compound; case; method; remark; result
bare MgO(100); ordered monolayer of the phosphonic acid C4H11O3P (R-PO(OH)2 → RPO3H* + H*, R = butyl, H* on a surface anion); rev-vdW-DF2; "not checked against measurements; a small difference, which magnifies errors"; differential reaction energy per molecule from 3.25 to 3.79 molecules/nm² (negative = favorable) -1.8 eV
clean Al(111); ordered monolayer of the sulfonic acid C4H10O3S (R-SO3H → RSO3* + ½ H2, R = butyl); BEEF-vdW on rev-vdW-DF2 geometries; "not checked against measurements; a thicker slab binds a little more weakly; a small difference, which magnifies errors"; "differential reaction energy per molecule from 3.63 to 4.15 molecules/nm² (negative = favorable) -1.9 eV; differential reaction energy per molecule from 4.15 to 4.84 molecules/nm² (negative = favorable) -0.7 eV"
bare AlN(10-10); ordered monolayer of the thiol C6H6S (R-SH → RS* + H*, R = phenyl, H* on a surface anion); rev-vdW-DF2; "not checked against measurements; a small difference, which magnifies errors"; "differential reaction energy per molecule from 2.59 to 3.24 molecules/nm² (negative = favorable) -2.8 eV; differential reaction energy per molecule from 3.24 to 4.32 molecules/nm² (negative = favorable) -2.7 eV"
clean rutile TiO2(110); ordered monolayer of the carboxylic acid C8H8O2 (R-COOH → RCOO* + H*, R = benzyl, H* on a surface anion); BEEF-vdW on rev-vdW-DF2 geometries; "not checked against measurements; sensitive to the slab's thickness; a small difference, which magnifies errors; at one density or more, not every molecule is bonded to the surface; at one density or more, protons moved, so the layer isn't quite the equation's product"; differential reaction energy per molecule from 3.49 to 5.23 molecules/nm² (negative = favorable) 0.2 eV
4H-SiC (0001) bearing a single OH on each uppermost Si atom; ordered monolayer of the aminosilane C12H29NSi (O-H* + R-SiMe2(NMe2) → O-SiMe2R* + HNMe2, R = octyl); r2SCAN+rVV10 on rev-vdW-DF2 geometries; "not checked against measurements; on the hexagonally stacked one of this polytype's two terraces; a small difference, which magnifies errors"; "differential reaction energy per molecule from 2.04 to 2.44 molecules/nm² (negative = favorable) 0.5 eV; differential reaction energy per molecule from 2.44 to 3.05 molecules/nm² (negative = favorable) -1.1 eV"
clean Ta(110); ordered monolayer of the thiol C7H8S (R-SH → RS* + ½ H2, R = benzyl); rev-vdW-DF2; "not checked against measurements; a small difference, which magnifies errors; at one density or more, a packing with broken molecules is lower, so the layer may not last"; differential reaction energy per molecule from 4.35 to 5.21 molecules/nm² (negative = favorable) -1.6 eV
Al2O3(0001) (α phase, clean surface); ordered monolayer of the carboxylic acid C8H8O2 (R-COOH → RCOO* + H*, R = benzyl, H* on a surface anion); optB88-vdW on rev-vdW-DF2 geometries; "not checked against measurements; a small difference, which magnifies errors; at one density or more, includes a rearrangement of the surface"; differential reaction energy per molecule from 3.41 to 5.11 molecules/nm² (negative = favorable) -2.7 eV
bare Ni(111); ordered monolayer of the thiol C11H25NS (R-SH → RS* + ½ H2, R = 11-aminoundecyl); rev-vdW-DF2; "not checked against measurements; a small difference, which magnifies errors"; "differential reaction energy per molecule from 3.85 to 4.81 molecules/nm² (negative = favorable) -2.5 eV; differential reaction energy per molecule from 4.81 to 5.50 molecules/nm² (negative = favorable) -3.1 eV"
clean Pt(111); ordered monolayer of the phosphonic acid C4H11O3P (R-PO(OH)2 → RPO3* + H2, R = butyl); optB88-vdW on rev-vdW-DF2 geometries; "not checked against measurements; a small difference, which magnifies errors"; "differential reaction energy per molecule from 3.75 to 4.28 molecules/nm² (negative = favorable) -0.6 eV; differential reaction energy per molecule from 4.28 to 5.00 molecules/nm² (negative = favorable) -0.1 eV"
clean Au(111); ordered monolayer of the sulfonic acid C10H5F17O3S (R-SO3H → RSO3* + ½ H2, R = 1H,1H,2H,2H-perfluorodecyl); r2SCAN+rVV10 on rev-vdW-DF2 geometries; "not checked against measurements; without the herringbone reconstruction; a small difference, which magnifies errors"; "differential reaction energy per molecule from 2.29 to 2.75 molecules/nm² (negative = favorable) -2.0 eV; differential reaction energy per molecule from 2.75 to 3.43 molecules/nm² (negative = favorable) -1.5 eV"
hydroxylated rutile SnO2(110), with 4.7 terminal OH and 4.7 bridging OH per nm²; ordered monolayer of the silanetriol C12H28O3Si (O-H* + R-Si(OH)3 → O-Si(OH)2R* + H2O, R = dodecyl); rev-vdW-DF2; "not checked against measurements; sensitive to the slab's thickness; the silanes aren't cross-linked; a small difference, which magnifies errors; at one density or more, includes a rearrangement of the surface"; differential reaction energy per molecule from 3.11 to 4.66 molecules/nm² (negative = favorable) -0.6 eV
clean wz-ZnO(10-10) surface; ordered monolayer of the phosphonic acid C10H6F17O3P (R-PO(OH)2 → RPO3H* + H*, R = 1H,1H,2H,2H-perfluorodecyl, H* on a surface anion); optB88-vdW on rev-vdW-DF2 geometries; "not checked against measurements; a small difference, which magnifies errors"; "differential reaction energy per molecule from 1.99 to 2.39 molecules/nm² (negative = favorable) -5.1 eV; differential reaction energy per molecule from 2.39 to 2.98 molecules/nm² (negative = favorable) -4.7 eV"
clean Ag(111); ordered monolayer of the carboxylic acid C3H6O2 (R-COOH → RCOO* + ½ H2, R = ethyl); optB88-vdW on rev-vdW-DF2 geometries; "not checked against measurements; a small difference, which magnifies errors"; "differential reaction energy per molecule from 3.97 to 4.63 molecules/nm² (negative = favorable) -0.6 eV; differential reaction energy per molecule from 4.63 to 5.56 molecules/nm² (negative = favorable) -0.7 eV"
unmodified NiAl (110) surface; ordered monolayer of the amine C6H7N (R-NH2 → RNH2*, R = phenyl); rev-vdW-DF2; "not checked against measurements; a small difference, which magnifies errors"; differential reaction energy per molecule from 3.46 to 4.33 molecules/nm² (negative = favorable) -0.6 eV
unmodified RuAl (110) surface; ordered monolayer of the phosphonic acid C12H11O3P (R-PO(OH)2 → RPO3H* + ½ H2, R = biphenyl-4-yl); optB88-vdW on rev-vdW-DF2 geometries; "not checked against measurements; r2SCAN+rVV10's magnetism here may be an artefact; a small difference, which magnifies errors"; differential reaction energy per molecule from 3.19 to 3.99 molecules/nm² (negative = favorable) -2.6 eV
clean Ir(111); ordered monolayer of the sulfonic acid C6H6O3S (R-SO3H → RSO3* + ½ H2, R = phenyl); optB88-vdW on rev-vdW-DF2 geometries; "not checked against measurements; a thicker slab probably binds a little more strongly; a small difference, which magnifies errors"; "differential reaction energy per molecule from 3.93 to 4.49 molecules/nm² (negative = favorable) -1.4 eV; differential reaction energy per molecule from 4.49 to 5.24 molecules/nm² (negative = favorable) -1.7 eV"